Computed values

Calculations on Se solute atom at an Ru lattice site, coherent TB on (10-12), in Ru (P6₃/mmc, #194) with r2SCAN (remark: not checked against measurements; the reference site may not be converged) yield a segregation energy at the smaller site in the fault plane (negative = bound) of -1.142 eV.